[r²SCAN] double perovskite Ba₂CaTeO₆ (1 1 0), terminated by 2 O, with Ba₂CaTeO₂ beneath, from the bulk band edges: CBM depth below vacuum = 1.84 eV
[r²SCAN] SrGa₂(P₂O₇)₂ (0 0 1) [P1̄], terminated by a half-occupied layer of SrGa, with O beneath, from the bulk band edges: CBM depth below vacuum = 0.50 eV
[r2SCAN+U+rVV10] Ni₂Ge(BO₃)₂ (011̄5) [R3̄], O-terminated, with NiBO₂ beneath, from the bulk band edges: CBM depth below vacuum = 2.86 eV
[r²SCAN] Ba₈ZrTi₇O₂₄ (1 1 0) [I4mm], terminated by a half-occupied layer of O, with Ba₄ZrTi₃O₄ beneath, from the bulk band edges: CBM depth below vacuum = 3.98 eV
[HSE] Cd₃Te₂Se (0 1 0) [Cc], Cd₂TeSe-terminated, with Cd beneath, from the bulk band edges: CBM depth below vacuum = 4.39 eV
[HSE] Ag3P11 [Cm], (20-1) surface, ending in P over Ag, from the bulk band edges: CBM depth below vacuum = 3.80 eV
[r2SCAN+rVV10] SrSnF₄ (0 0 1) [P4/nmm], Sn-terminated, with 2 F beneath, from the bulk band edges: CBM depth below vacuum = 2.24 eV
[r²SCAN] Cs2Li3GaO4 [Ibam], (011) surface, ending in Li over O, from the bulk band edges: CBM depth below vacuum = -1.10 eV
[HSE] NaInO₂ (sodium indate) [R3̄m], (101̄4) surface, O-terminated, with NaIn beneath, from the bulk band edges: CBM depth below vacuum = 2.53 eV
[r2SCAN+U] V(PO4)F [C2/c], (111) surface, ending in O (out of OF) over PO, from the bulk band edges: CBM depth below vacuum = 6.16 eV
[r²SCAN] CaAs₂O₆ (101̄0) [P3̄1m], terminated by a half-occupied layer of CaO₂, with As beneath, from the bulk band edges: CBM depth below vacuum = 2.79 eV
[r2SCAN+rVV10] AgZn₂AlTe₄ (1 0 1) [I4̄2m], terminated by a half-occupied layer of Ag, with Te beneath, from the bulk band edges: CBM depth below vacuum = 3.70 eV